Computed values

[PBEsol on r²SCAN geometries] Ti2N (space group P42/mnm), V migration by the vacancy mechanism, on Ti's site, paired with a vacancy of Ti: magnetic moment of V at the transition state = 0 μ_B
[optB86b-vdW on r²SCAN geometries] AlTa2C (space group P63/mmc), vanadium diffusion by exchange with a vacancy, substitutional on the Al site, paired with V_Al: magnetic moment of the vanadium atom in the minimum-energy configuration = 0 μ_B